Simulation summary

rock-salt BiSe
functional: DFT-PBE
mass per unit volume: 8.176 g/cm^3
mean nearest-neighbour (NN) spacing: 3.081 angstrom
cell length a: 6.162 angstrom
average of the 6 shortest interatomic distances from the Bi site: 3.081 angstrom
measured: a = 5.99 Å (halite, 298 K); BiSe (P-3m1): density 7.98 g/cm³

LuYAl₂O₆ (P4/mmm)
functional: DFT-PBE
mass per unit volume: 6.769 g/cm^3
mean nearest-neighbour (NN) spacing: 2.002 angstrom
cell length a: 3.703 angstrom
unit-cell parameter c: 7.405 angstrom
average of the 12 shortest interatomic distances from the Lu site: 2.613 angstrom

La₂FeHfS₆ (Fm3̄m)
functional: DFT-PBEsol
mass per unit volume: 5.939 g/cm^3
mean nearest-neighbour (NN) spacing: 2.431 angstrom
cell length a: 9.236 angstrom
average of the 6 shortest interatomic distances from the Hf site: 2.425 angstrom

AlBP2 (Amm2)
functional: PBE+D3(BJ)
mass per unit volume: 2.271 g/cm^3
mean nearest-neighbour (NN) spacing: 1.988 angstrom
cell length a: 6.595 angstrom
lattice parameter b: 3.490 angstrom
unit-cell parameter c: 19.01 angstrom
first-shell ⟨d⟩ at the P site: 1.987 angstrom